Simulation summary

| compound | symmetry | system | functional | calculated band gap E_g [eV] |
|---|---|---|---|---|
| Cr2ZnC(11-20) slab | R-3m, No. 166 | 8.4-Å-thick slab | DFT (PBEsol) | 0.0 |
| Fe3Co4 | - | (001) film, about 10 Å thick ({100} on the underlying cubic axes), with Pd for the outermost Co | HSE06 hybrid DFT | 0.0 |
| Zr2AuC | Cmcm | (001) surface, 9.3 Å film | HSE06 hybrid DFT | 0.0 |
| ScAsSe | Pnma, No. 62 | - | HISS | 0.6 |
| MoReS3Se | P2/m, No. 10 | 2D sheet, 3 ML | HSE06+D3(BJ) | 0.0 |
| In2AlAs3(100) slab | C2, No. 5 | 18.9-Å-thick slab | HSE12 | 1.7 |
| Rb4K4Ag4As3P | Cm, No. 8 | - | HSE06 hybrid DFT | 1.8 |
| BaCuAs | P-6m2, No. 187 | - | PBEsol+D3 | 0.0 |
| MnPtCuAl | F-43m, No. 216 | - | DFT (PBEsol) | 0.0 |
| Sr8Ag | I4/mmm | (100) surface, 20.5 Å film | DFT (PBEsol) | 0.0 |
| BaAgBiTe3(010) slab | P2_1/m, No. 11 | 4.5-Å-thick slab | HSE06 hybrid DFT | 1.9 |
| ZrZn3 | P63/mmc | (0001) surface, 10.8 Å film | HISS | 0.0 |